First-principles data

DFT (PBE) run on YAl₃N₄ (C2/m) finished: hole mass (harmonic mean over directions) = 0.528 m_e
DFT (PBE) run on W2S3Te (Pmc21) finished: hole mass (harmonic mean over directions) = 0.802 m_e
DFT (PBEsol) run on Sc₄Al₃N₇ (R3̄m), (0001) in-plane biaxial strain of -2% finished: hole mass (harmonic mean over directions) = 0.483 m_e, energy relative to the unstrained cell = 14.63 meV/atom, mean in-plane stress, positive in tension = -11.92 GPa
revPBE+D3(BJ) run on ZnO (P42/mnm), +3% biaxial strain in the (001) plane finished: hole mass (harmonic mean over directions) = 0.414 m_e, energy relative to the unstrained cell = 8.957 meV/atom, mean in-plane stress, positive in tension = 3.895 GPa [experiment: unstrained ZnO (wurtzite, P63mc): hole mass 0.59 m_e]
DFT (PBE) run on CdZn₄S₅ (R3m), +2.4% biaxial strain in (101̄0), no Poisson relaxation finished: hole mass (harmonic mean over directions) = 0.550 m_e, energy relative to the unstrained cell = 12.97 meV/atom, mean in-plane stress, positive in tension = 3.812 GPa
RPBE run on LaScO₃ (P2₁/m) (remark: doubtful) finished: hole mass (harmonic mean over directions) = 2.198 m_e
DFT-LDA run on InGa₂Al₂N₅ (Cm) (remark: doubtful) finished: hole mass (harmonic mean over directions) = 1.017 m_e
SCAN run on Ca₂Bi₂O₅ (P2₁/c) finished: hole mass (harmonic mean over directions) = 0.920 m_e
DFT (PBE) run on ScBi₂AlO₆ (R3) (remark: doubtful) finished: hole mass (harmonic mean over directions) = 1.991 m_e
DFT (PBEsol) run on AlSe, atomically thin sheet finished: hole mass (harmonic mean over directions) = 0.761 m_e
SCAN run on alpha-B₆O, -3% [0001] uniaxial strain finished: hole mass (harmonic mean over directions) = 0.486 m_e, energy relative to the unstrained cell = 10.58 meV/atom, uniaxial stress, positive in tension = -15.30 GPa
r2SCAN meta-GGA run on Pb₂TiZrO₆ (Pmm2) (remark: doubtful) finished: hole mass (harmonic mean over directions) = 0.590 m_e
DFT (PBEsol) run on arsenopyrite FeAsS, (100) in-plane biaxial strain of -1% (remark: doubtful: the k-points may have missed a band edge, or a crossing of bands) finished: hole mass (harmonic mean over directions) = 0.919 m_e
DFT-LDA run on spinel Si₃N₄, (001) in-plane biaxial strain of +1.5% (remark: doubtful) finished: hole mass (harmonic mean over directions) = 0.783 m_e
optB88-vdW run on Rb₄MoS₄ (P4̄3m) finished: hole mass (harmonic mean over directions) = 2.075 m_e, largest spin moment on one atom = 1.335 μB
DFT (PBE) run on ZnIn₂SiO₆ (R3̄) (remark: doubtful) finished: hole mass (harmonic mean over directions) = 1.424 m_e